Computed values

crystal & symmetry & case & functional & remark & result \\
\hline
alpha-Al2O3 & R-3c & interstitial Rh, charge +2, spin 1/2, about Ci symmetry, nucleus: Al with 6 O at 1.82 to 1.99 Å, 3.73 Å from the atom with the most spin, mean of 2 alike & r²SCAN on HSE06 geometries & - & quadrupole coupling eQVzz/h of ²⁷Al -3.78 MHz; net spin on the atom (in its Voronoi cell) 0.004 electrons \\
Al$_{7}$BN$_{8}$ & Cm, monoclinic & nickel dopant on an aluminum site ($\mathrm{Ni_{Al}}$), atomically ordered alloy, substitution at the 4b Wyckoff site, 4 neighbouring N atoms, average site–N distance 1.90 Å & r²SCAN with HSE06 band edges & less sure for a partly filled d or f shell; an unsure finite-size correction; the carriers may be the host's own; a charge may not be stable; the host's gap may be too narrow; this method missed its lab check & transition level above valence band (-2/-3) 4.76 eV; transition level below conduction band (-2/-3) 0.33 eV \\
a-InGaZnO (In:Ga:Zn = 4:1:1) & - & O atom (neighbours Zn at 1.96 Å (which has 4 O), In at 2.13 Å (5 O), In at 2.16 Å (4 O), In at 2.24 Å (5 O); 2.76 Å from the defect) at an O vacancy holding one H (charge +1; as H on metal; the missing O was bonded to 3 In; nearest metals In at 2.1 Å, In at 2.2 Å, In at 2.2 Å, In at 3.0 Å and In at 3.5 Å) & HSE06 ΔSCF on r²SCAN geometries & not checked against measurements; a learned potential made the glass; without the cell's charged background, about 0.2 eV higher per unit of positive charge & core-level O 1s binding-energy shift (relative to its element's mean in the defect-free film) 1.01 eV \\
alpha-quartz silica & P3$_{2}$21, trigonal & lithium interstitial next to an aluminum dopant on a silicon site ($\mathrm{Li_{i}}$–$\mathrm{Al_{Si}}$), charge +1, spin 1/2, about C1 symmetry, nucleus: O with 1 Si at 1.69 Å and 1 Al at 1.82 Å, with the most spin & r²SCAN on HSE06 geometries & HSE06, which gave the structure, may spread the hole too far; in a test radical the isotropic part was over 25% off the all-electron value & isotropic ¹⁷O hyperfine coupling a -70.5 MHz; axial ¹⁷O hyperfine coupling b (A∥ = a + 2b) -92.5 MHz \\